Within PET-OMat-S (machine-learned potential), scandium replacing hafnium in HfSrO3 (space group Pnma, no. 62) (1-in-8 replacement) is found to have a substitutional energy of 1.9 eV.

A sheet of TiSnS4 (space group P2/m) (1 layer) was studied in PBE+D3(BJ), where its ionization potential equals 6.3 eV.

MgCd2ZnSe4 (space group I-4) was studied in HSE06@PBE, where its calculated largest gap near E_F equals 1.986 eV and its calculated gap between the highest occupied and lowest unoccupied levels equals 1.986 eV.

Within PET-OMat-S (machine-learned potential), a B20 RuGe(001) slab (7.2-Å-thick slab) is found to have a surface energy γ of 1.6 J m⁻².

Within DFT (PBEsol), a B2 PtAl(110) slab (13.0-Å-thick slab) is found to have a ⟨d_NN⟩ of 2.600 Å, a film thickness (nucleus to nucleus) of 10.93 Å and a minimum nearest-neighbour distance of 2.520 Å.

Within DFT (PBEsol), a 4H-SiC(10-10) slab (H-terminated 5.3 Å slab) is found to have a slab thickness between the outermost non-H nuclei of 4.419 Å and a smallest separation between two non-hydrogen atoms of 1.878 Å.

Within SevenNet-l3i5 (machine-learned potential), In4GaAs5 (space group R3m) is found to have a bulk elastic modulus of 50 GPa.

Within PBE+U, CuCrS2 (space group R3m) is found to have a net spin moment of 0.8 μB/atom.